1. CH<sub>2</sub>C(C)CH<sub>2</sub>(ads) → CH<sub>2</sub>C(C)CH(ads) + H(ads) on Si-terminated tetragonal MoSi<sub>2</sub>(112): optB88-vdW//rev-vdW-DF2 (remark: the same calculation in rev-vdW-DF2 missed its lab check; the surface itself rearranges) activation barrier from the adsorbed reactant 1.30 eV
2. elementary step cyclo[C(CHC)CHCCHCHCH]* → cyclo[C(CHC)CCCHCHCH]* + H* on the Ru(10-11) surface: RPBE//rev-vdW-DF2 activation barrier from the adsorbed reactant 0.65 eV
3. reaction Rh(acac)(cod)* → Rh(CH3C(O)CHC(CH2)O)(cod)* + H* on Rh(111) precovered with 1.3 acac per nm², 1.57 nm² cell, acac: acetylacetonate, cod: 1,5-cyclooctadiene: optB88-vdW//rev-vdW-DF2 (remark: the same calculation in rev-vdW-DF2 missed its lab check on clean surfaces' barriers) activation barrier from the adsorbed reactant 0.59 eV, energy of the transition state less that on the clean surface, both relative to the gas 0.25 eV
4. C<sub>2</sub>H<sub>4</sub>_ad → 2 CH<sub>2</sub>_ad on Mo(321): rev-vdW-DF2 (remark: this method missed its lab check) activation barrier from the adsorbed reactant 0.85 eV, energy of the transition state relative to the gas-phase reactant -0.97 eV
5. the reaction CCHCH(C)O* → CCHCHO* + C* on Ir(111): RPBE//rev-vdW-DF2 activation barrier from the adsorbed reactant 0.55 eV
6. elementary step Al(C<sub>2</sub>H<sub>5</sub>)Cl<sub>2</sub>* → Al(C<sub>2</sub>H<sub>5</sub>)Cl* + Cl* at the Al/Rh-terminated (110) surface of RhAl: RPBE//rev-vdW-DF2 activation barrier from the adsorbed reactant 0.10 eV, energy of the transition state relative to the gas-phase reactant -0.65 eV
7. elementary step CH<sub>3</sub>OH* → CH<sub>2</sub>OH* + H* at the Co/Si-terminated (110) surface of CoSi<sub>2</sub>: r²SCAN+rVV10//rev-vdW-DF2 (remark: the same calculation in rev-vdW-DF2 missed its lab check) activation barrier from the adsorbed reactant 1.10 eV, energy of the transition state relative to the gas-phase reactant 0.32 eV
8. elementary step CH<sub>2</sub>OH* → HCHO* + H* at the Al/Ni-terminated (110) surface of NiAl: r²SCAN+rVV10//rev-vdW-DF2 (remark: the same calculation in rev-vdW-DF2 missed its lab check) activation barrier from the adsorbed reactant 0.53 eV
9. reaction chain-C6* → CCCCC* + C* on Si-terminated C54-TiSi2(111), chain-C6: a chain of bare carbon atoms: optB88-vdW//rev-vdW-DF2 (remark: the same calculation in rev-vdW-DF2 missed its lab check; the surface itself rearranges) activation barrier from the adsorbed reactant 1.21 eV
10. elementary step SiClF<sub>3</sub>* → SiClF<sub>2</sub>* + F* at the Co/Si-terminated (100) surface of CoSi: r²SCAN+rVV10//rev-vdW-DF2 (remark: the same calculation in rev-vdW-DF2 missed its lab check; only an estimate, as no saddle converged; the slab's lower magnetic state isn't used) activation barrier from the adsorbed reactant 0.73 eV, energy of the transition state relative to the gas-phase reactant 0.20 eV
11. reaction TaCp(NH)(CO)* → TaCp(CO)* + NH* on N-terminated ε-TaN(10-11): r²SCAN+rVV10//rev-vdW-DF2 (remark: the same calculation in rev-vdW-DF2 missed its lab check; the saddle has no imaginary mode on a rigid slab; the barrier may be too low, as DFT didn't follow the whole path) activation barrier from the adsorbed reactant 0.45 eV
12. Ir(CH<sub>3</sub>)F<sub>5</sub>(a) → IrF<sub>5</sub>(a) + CH<sub>3</sub>(a), IrAl(110), Al/Ir termination: RPBE//rev-vdW-DF2 (remark: only an estimate, as no saddle converged) activation barrier from the adsorbed reactant 1.70 eV
13. formation of Cu(acac)* and acac* from Cu(acac)2* on Cu(111), acac: acetylacetonate: optB88-vdW//rev-vdW-DF2 (remark: the same calculation in rev-vdW-DF2 missed its lab check) activation barrier from the adsorbed reactant 0.11 eV, energy of the transition state relative to the gas-phase reactant -1.69 eV